First-principles data

Ni at the Σ3 (112)[1-10] symmetric tilt grain boundary in fcc Cu, substituting for Cu 2.0 Å from the boundary plane, one solute atom per 0.63 nm² by DFT-r2SCAN (remark: this method missed its lab check) → segregation energy from substitutional solution in bulk copper (negative when the solute is bound) 0.00 eV
Al at the Cu(111)/N-terminated wurtzite AlN(000$\bar{1}$) coincidence interface, substituting for Cu 0.8 Å from the interface plane, one solute atom per 0.72 nm², matched at 13:9 surface cells, rotated by 13.9°, AlN strained by -2.2% and -2.2% by DFT-r2SCAN (remark: not checked against measurements; an idealized interface, with no sites tried inside the AlN) → segregation energy from substitutional solution in bulk copper (negative when the solute is bound) -0.94 eV
In segregant at the N-terminated Cu(111)/WC-type TaN(0001) coincidence interface, one solute atom per 0.66 nm², matched at 4:3 surface cells, rotated by 30°, TaN strained by -0.6% and -0.6% by RPBE (remark: not checked against measurements; an idealized interface, with no sites tried inside the TaN) → segregation energy at the preferred site with respect to the substitutional position in bulk Cu (negative = exothermic) -0.07 eV
Ru at the Cu(111)/TiN(111) coincidence interface with N-terminated TiN, substituting on the most compressed Cu site, one solute atom per 0.66 nm², matched at 4:3 surface cells, rotated by 30°, TiN strained by -2.4% and -2.4% by DFT-r2SCAN (remark: not checked against measurements; an idealized interface, with no sites tried inside the TiN; the two sides sheared, so it depends on the coverage) → segregation energy from substitutional solution in bulk copper (negative when the solute is bound) 0.69 eV